DFT results

Calculations on Mo4Ge3Si in R3 (spin-orbit: if heavy) with linear response in r²SCAN yield an EPC constant λ of 1.03.